Computed values

Crystal & System & Functional & Remark & Quadrupole coupling C_Q of ¹⁷O [MHz] & Field-gradient asymmetry η \\
\hline
amorphous In-Ga-Zn oxide (In:Ga:Zn = 3:2:1) & O atom (bonded to 1 In and 2 Ga; 2.87 Å from the defect) at an O vacancy holding one H (charge -1; as H on metal; the missing O was bonded to 2 In and 2 Ga; nearest metals Ga at 1.6 Å, Ga at 1.7 Å, In at 2.5 Å, In at 2.9 Å and In at 3.5 Å) & r²SCAN & such values missed their lab check; a learned potential made the glass; metals trap two of the electrons, and in HSE06 such forms are almost never as stable as charge +1; includes a lasting rearrangement of the glass & 4.40 & 0.57 \\